Calculated properties

Calculations on O-site N in amorphous In-Zn mixed oxide ([In]:[Zn] = 5:1) (Fermi level at the conduction band edge, reference states ½N2 and ½O2, oxygen site with original nearest neighbors Zn (1.90 Å) and In (2.09, 2.22 Å)) with HSE06 (remark: a learned potential made the glass; not checked against measurements, and a related check on crystals missed; a single hole may be bound too weakly; one site in one model) yield a formation energy of the defect in the 0 charge state of 4.50 eV. With r2SCAN+rVV10, we obtain for GaN (wurtzite), B content 4.17% of cation sites (zero pressure, one Ga46B2N48 SQS) a mean atomic charge of Ga from Bader analysis of 1.67 e, a mean atomic charge of B from Bader analysis of 2.20 e and a mean atomic charge of N from Bader analysis of -1.69 e. Calculations on Mg on Si's site at the Frank partial of interstitial type in Si (Fd-3m) (Burgers vector 1/3⟨111⟩, line along ⟨110⟩, fault plane (111), core structure: 5/7 ring, with every atom fourfold, one defect per 15.4 Å of line) with r²SCAN yield a d_NN(Mg), bulk, q = -1 of 2.51 Å, a q_Löwdin(Mg), bulk, defect charge -1 of 1.37 e and a Hirshfeld-projected atomic moment of magnesium in the bulk for defect charge -1 of 0.10 Bohr magnetons. Calculations on the reaction [C2H3O2]* + Hf(OtBu)4 → OtBu* + [C2H3O2]Hf(OtBu)3* (Hf(OtBu)4 = tetrakis(tert-butoxo)hafnium) at a full inhibitor layer of acetic acid (bound by AcOH + OH* → C2H3O2* + H2O; 6.7 per nm²), less one molecule per cell, on a-HfO2 with a surface OH coverage of 6.7 per nm² (1.19 nm² slab cell, gas phase at 10 Pa) with transition-state theory on optB88-vdW//r2SCAN+rVV10 (remark: not checked against measurements; crowded by its periodic images; from a constrained structure, not a true saddle; one patch of a glass that a learned potential made; other bonds change too; the product can fall back, so it assumes a further step that takes 1 s; with estimated vibrations) yield a log10 of the site-normalised net rate (s⁻¹) at 150 °C, parallel reactions not considered of -10.8, a log10 of the site-normalised net rate (s⁻¹) at 250 °C, parallel reactions not considered of -9.9 and a log10 of the site-normalised net rate (s⁻¹) at 350 °C, parallel reactions not considered of -10.5.